DFT results

According to r²SCAN+rVV10, a gain peak (mostly the antisymmetric Si-O stretch of O bonded to two Si) in the infrared difference spectrum (after less before, reacting groups only, field normal to the surface, 20 cm-1 line width) of the step SiMe3(NMe2) → SiMe3* + NMe2* on bare α-quartz SiO2(0001) reconstructed with surface Si-O-Si bridges (lateral cell size 1.4 nm²) (remark: such values missed their lab check in r2SCAN+rVV10; the product may have lower forms) has a harmonic vibrational frequency of 1093 cm⁻¹.